First-principles data

Al₇Ni₃Co₄ (space group #156) | SevenNet-l3i5 (machine-learned potential) | ΔHf: -0.1 eV atom⁻¹
Nb₂TaZrHfN₅ (space group #44) | r2SCAN | density of states N(E) averaged over approximately EF ± 0.2 eV: 0.362 states/eV per atom
Ni₉Pt₂Fe (space group #123) | PBEsol | net magnetic moment μ: 0.8 μB/atom
Zn₂Ge₂C₃ (space group #160) | PBEsol | ΔHf: 0.7 eV atom⁻¹
Sc₃InO₆ (space group #6) | PBEsol | electron effective mass m*: 0.51 m0
wurtzite beryllium telluride | GFN1-xTB (tight binding) | atomic volume: 21 Å^3/atom
Cu₈SbAs₃ (space group #38) | r2SCAN | atomic volume: 15 Å^3/atom
BiAs (space group R3m) | PBEsol | atomic volume: 27 Å^3/atom
Sr2PbGeO6 (space group P4/mmm) | revPBE (remark: doubtful) | density of states N(E) averaged over approximately EF ± 0.2 eV: 0.074 states/eV per atom
2H-gallium antimonide | BLYP (remark: doubtful) | stiffness matrix element C44: 20.93 GPa | Poisson's ratio (Voigt–Reuss–Hill average): 0.216 | Vickers hardness HV from an empirical formula: 3.731 GPa | longitudinal wave velocity of the polycrystalline aggregate: 3.713 km/s | aggregate shear-wave velocity VS: 2.235 km/s | θD from the mean sound velocity: 231.4 K [experiment: GaSb (F-43m): microindentation hardness = 4.48 GPa, longitudinal speed of sound = 4.26 km/s (298 K), transverse speed of sound = 2.52 km/s; GaSb (sphalerite, F-43m): Poisson's ratio = 0.3; GaSb (zincblende, F-43m): Debye temperature = 274 K (200 K, calorimetric)]
trigonal selenium (space group #154), [0001] axis strained by +2%, remaining dimensions unchanged | PBE+D3(BJ) (remark: doubtful: the gap is so narrow that the bands may be inverted) | electron effective mass m*: 0.07 m0
Al₃Ga₃As₅P (space group #156) | GFN1-xTB (tight binding) | atomic volume: 23 Å^3/atom
SnGeSi₂O₈ (space group #5), -3% (001) biaxial strain | PBEsol (remark: doubtful: it includes the strain energy of another functional's geometry) | total energy per atom referenced to zero strain: -0.472 meV/atom
TiZrC₂ (space group #187) | PET-OMAD-S (machine-learned potential) (remark: without LO-TO splitting) | ω_max(Γ): 628 cm⁻¹
Al2TeSe, sheet | PBE (remark: without LO-TO splitting) | ω_max(Γ): 434 cm⁻¹
MoAl3 (space group I4/mmm), +0.8% uniaxial strain along [110] | PBEsol | a-axis length: 3.791 Å | cell parameter along the c axis: 8.295 Å | density: 4.929 g/cm³ | average nearest-neighbor distance: 2.670 Å | shortest Mo–X distance (X in the first shell): 2.670 Å | longest Mo–neighbour distance in the first coordination sphere: 2.809 Å
TiHfCaBaO₆ (space group #82), 2.5 GPa | optB88-vdW | theoretical minimum direct band gap: 2.951 eV
Ru4SnSi3 (space group R3), on the lattice of Ru4GeSi3 | r2SCAN+rVV10 (remark: doubtful: the gap is so narrow that the bands may be crossed or inverted) | theoretical band gap: 0.1 eV
TiCo₆SiGe₅ (space group #183), uniaxial strain ∥ [0001]: -1.5% | PBEsol | a-axis length: 4.948 Å | cell parameter along the c axis: 7.502 Å | density: 8.277 g/cm³ | average nearest-neighbor distance: 2.383 Å | shortest Si–X distance (X in the first shell): 2.482 Å | longest Si–neighbour distance in the first coordination sphere: 2.544 Å
Tl2CO3 (space group C2/m) | AM05 | theoretical minimum direct band gap: 2.315 eV
Sn₂CGe (space group #31) | LDA | density of states N(E) averaged over approximately EF ± 0.2 eV: 0.067 states/eV per atom
SnSiO4 (space group Cmmm) | LDA | static dielectric constant ε0: 12
MoW₂Ta (space group #10) | PBEsol | shortest Mo–X distance (X in the first shell): 2.736 Å | longest Mo–neighbour distance in the first coordination sphere: 2.757 Å
ZrO2 (space group P42/nmc), +1% uniaxial strain along [110] | PBE0@PBE | theoretical band gap: 6.7 eV [experiment: unstrained ZrO2 (tetragonal, P42/nmc): band gap = 5.8 eV]